First-principles data

LAK on r2SCAN geometries run on Ga-Zn-O in the amorphous phase (Ga:Zn at. ratio 5:1), O atom (bonded to 3 Ga; 2.72 Å from the defect) at an O vacancy (charge 0; the missing O was bonded to 3 Ga; nearest metals Ga at 1.4 Å, Ga at 1.5 Å, Ga at 2.1 Å, Ga at 3.2 Å and Ga at 3.3 Å) (remark: such values missed their lab check; a learned potential made the glass) finished: nuclear quadrupole coupling constant C_Q of ¹⁷O = 6.24 MHz
r2SCAN run on amorphous InGaZnO4 (cooled at 3 K/ps), O atom (bonded to 1 In, 1 Ga and 1 Zn; 3.88 Å from the defect) at an O vacancy holding one H (charge +1; as H on metal; the missing O was bonded to 3 In; nearest metals In at 1.9 Å, In at 2.2 Å, In at 2.3 Å, Ga at 2.9 Å and Ga at 3.5 Å) (remark: such values missed their lab check; a learned potential made the glass) finished: nuclear quadrupole coupling constant C_Q of ¹⁷O = -4.84 MHz, quadrupolar asymmetry parameter ηQ = 0.75
r2SCAN run on amorphous InGaZnO_x (In/Ga/Zn molar ratio 2/1/2), O atom (bonded to 3 In and 1 Ga at 1.84 to 2.50 Å), non-defective cell, melt-quench realization 3 (remark: such values missed their lab check; a learned potential made the glass) finished: nuclear quadrupole coupling constant C_Q of ¹⁷O = -4.50 MHz, quadrupolar asymmetry parameter ηQ = 0.18
r2SCAN run on amorphous InGaZnO_x (In/Ga/Zn molar ratio 5/1/3), O atom (bonded to 3 In and 1 Zn; 3.62 Å from the defect) at interstitial H (charge -1; as H on metal; nearest metals In at 1.8 Å, In at 2.1 Å, Zn at 2.3 Å, In at 3.2 Å and In at 3.3 Å) (remark: such values missed their lab check; a learned potential made the glass; usually not the lowest form at this charge; includes a lasting rearrangement of the glass; the sign means little, as η is near 1) finished: nuclear quadrupole coupling constant C_Q of ¹⁷O = -2.15 MHz, quadrupolar asymmetry parameter ηQ = 0.98
HSE06 on r2SCAN geometries run on amorphous In-Zn oxide (In:Zn = 1:3), O atom (bonded to 4 Zn; 2.41 Å from the defect) at interstitial H (charge -1; as H on metal; nearest metals Zn at 1.7 Å, In at 1.9 Å, Zn at 2.6 Å, Zn at 2.8 Å and Zn at 3.2 Å) (remark: such values missed their lab check; a learned potential made the glass; usually not the lowest form at this charge) finished: nuclear quadrupole coupling constant C_Q of ¹⁷O = -1.25 MHz
HSE06 on r2SCAN geometries run on amorphous InGaZnO_x (In/Ga/Zn molar ratio 2/1/1), O atom (bonded to 4 In; 3.43 Å from the defect) at an O vacancy holding one H (charge +1; as H on metal; the missing O was bonded to 3 In and 1 Ga; nearest metals In at 2.0 Å, Ga at 2.0 Å, In at 2.7 Å, In at 3.3 Å and Ga at 3.6 Å) (remark: such values missed their lab check; a learned potential made the glass) finished: nuclear quadrupole coupling constant C_Q of ¹⁷O = 3.96 MHz
HSE06 on r2SCAN geometries run on amorphous InGaZnO_x (In/Ga/Zn molar ratio 10/1/1), O atom (bonded to 3 In and 1 Zn; 3.55 Å from the defect) at interstitial H (charge -1; as a hydroxyl; nearest metals In at 2.6 Å, In at 2.6 Å, In at 2.6 Å, In at 2.7 Å and In at 3.4 Å) (remark: such values missed their lab check; a learned potential made the glass; it may ionize in a larger cell; metals trap two of the electrons, and in HSE06 such forms are almost never as stable as charge +1) finished: nuclear quadrupole coupling constant C_Q of ¹⁷O = -1.26 MHz
LAK on r2SCAN geometries run on amorphous InGaZnO_x (In/Ga/Zn molar ratio 1/3/2), O atom (bonded to 1 In, 1 Ga and 2 Zn at 1.86 to 2.32 Å), non-defective cell, melt-quench realization 7 (remark: such values missed their lab check; a learned potential made the glass) finished: nuclear quadrupole coupling constant C_Q of ¹⁷O = -2.05 MHz